| crystal | space group | case | functional | remark | E_form [eV/atom] |
|---|---|---|---|---|---|
| tetragonal Ti2Pt8Zn3InGa2 | I4/mmm | - | LDA | doubtful: it includes the strain energy of another functional's geometry | -0.63 |
| Ti4S5Te3 | Pm | - | rev-vdW-DF2 | - | -1.20 |
| NdNb2Al4 | I4/mmm | - | PBEsol | doubtful | -0.37 |
| hexagonal La2GaAl2Ge | P-6m2 | - | LAK | doubtful: it includes the strain energy of another functional's geometry | -0.72 |
| NbW2MoTe8 | P3m1 | - | r2SCAN+rVV10 | - | -0.24 |
| monoclinic Hg6S5Te | C2 | - | LDA | doubtful: it includes the strain energy of another functional's geometry | -0.23 |
| trigonal BiNi8CuSn2 | P3m1 | - | PBEsol | - | -0.03 |
| tetragonal NbCu | P4/mmm | - | r²SCAN | - | 0.09 |
| hexagonal ScPd2Sb | P6_3/mmc | - | PBEsol+SOC | - | -0.82 |
| rhombohedral ordered Cd0.75Zn0.25S | R-3m | - | PBEsol | - | -0.55 |
| tetragonal Sr5Bi2OS | P4/mmm | - | WC | - | -1.74 |
| orthorhombic In2Au4SbBi | Cccm | - | PET-MAD-S 1.6 (machine-learned potential) | - | -0.07 |
| triclinic Ba2Sr2SnS5 | P1 | P1 atomic arrangement with 56% mixed pairs | r²SCAN | doubtful: it includes the strain energy of another functional's geometry | -2.02 |
| tetragonal CaWMnP2 | I-4m2 | - | MS-PBEl | doubtful: it includes the strain energy of another functional's geometry | -0.52 |
| monoclinic Pd3Cu7 | C2/m | - | r2SCAN+D3(BJ) | - | -0.10 |
| orthorhombic Si2Te | Cmcm | - | PET-OMAD-S (machine-learned potential) | doubtful: it includes the strain energy of another functional's geometry | 0.03 |